First-principles data

Compound  Method  Remark  Result
Pt₂Si(101) (I4/mmm)/ZrO₂(001) (P4₂/nmc) junction  r2SCAN+rVV10  -  shortest nearest-neighbour distance across the interface 1.75 Å; interfacial dipole energy 0.86 eV
NbAs(001) (I4₁md) on a GeS(100) (Pnma) substrate  r2SCAN+rVV10 with HSE06 band edges  this method failed a lab check: a barrier's change between two metals on one substrate  electron Schottky barrier 0.33 eV; hole Schottky barrier 1.36 eV